Simulation summary

| Formula | Symmetry | Case | Theory | Remark | Result |
|---|---|---|---|---|---|
| Ca4SnS5 | I4/mmm | - | r2SCAN | has imaginary modes | frequency of the most unstable phonon mode -112 cm-1; frequency of the highest phonon mode 338 cm-1; ωLO,max at Γ 338 cm-1 |
| wolframite-type NiWO4 | - | 600 K | r²SCAN+U | - | median MFP of heat-carrying phonons 16 nm; median group velocity of heat-carrying phonons 2.8 km/s; median relaxation time τ of the heat carriers 4.9 ps |
| CrSi2 | No. 70 | 600 K | r2SCAN | - | ω at 50% κph accumulation 192 cm-1; ω at 90% κph accumulation 350 cm-1 |
| Ag2Al2TeSe3 | No. 5 | hole-type charge carriers | r²SCAN + spin-orbit coupling | - | maximum PF/τ at room temperature 15 ×10¹⁰ W/(m K² s); maximum PF/τ at 600 K 27 ×10¹⁰ W/(m K² s); maximum PF/τ at 900 K 32 ×10¹⁰ W/(m K² s) |
| BiPdSbO6 | P312 | holes | r²SCAN + spin-orbit coupling | The undoped crystal's own electrons and holes change the coefficient by 10 μV/K or more up to 10¹⁹ per cm³ at 900 K, and the second set's often at heavier doping and lower temperature too. Those values hang on the gap, and on giving electrons and holes the same relaxation time. r2SCAN usually makes a gap too narrow. HSE06 gives these bands a gap of 1.62 eV | thermopower at room temperature for a doping level of 1e+18 cm⁻³ 645 uV/K; thermopower at room temperature for a doping level of 1e+19 cm⁻³ 447 uV/K; thermopower at room temperature for a doping level of 1e+20 cm⁻³ 254 uV/K; thermopower at room temperature for a doping level of 1e+21 cm⁻³ 103 uV/K |
| Ba2CaGa2P4 | C2/m | electrons | r²SCAN + spin-orbit coupling | The undoped crystal's own electrons and holes change the coefficient by 10 μV/K or more up to 10¹⁸ per cm³ at 600 K and up to 10¹⁹ at 900 K, and the second set's often at heavier doping and lower temperature too. Those values hang on the gap, and on giving electrons and holes the same relaxation time. r2SCAN usually makes a gap too narrow. HSE06 gives these bands a gap of 0.86 eV | thermopower at 600 K for a doping level of 1e+18 cm⁻³ -345 uV/K; thermopower at 600 K for a doping level of 1e+19 cm⁻³ -355 uV/K; thermopower at 600 K for a doping level of 1e+20 cm⁻³ -183 uV/K; thermopower at 600 K for a doping level of 1e+21 cm⁻³ -29 uV/K |
| WS2 | No. 187 | - | r²SCAN + spin-orbit coupling | The undoped crystal's own electrons and holes change the coefficient by 10 μV/K or more up to 10¹⁸ per cm³ at 900 K, and the second set's often at heavier doping and lower temperature too. Those values hang on the gap, and on giving electrons and holes the same relaxation time. r2SCAN usually makes a gap too narrow. HSE06 gives these bands a gap of 1.59 eV | intrinsic Seebeck coefficient at 600 K with DOS scattering 606 uV/K; intrinsic Seebeck coefficient at 900 K with DOS scattering 470 uV/K |
| TiW7 | Im-3m | - | PBEsol + spin-orbit coupling | - | ħω_max 39 meV |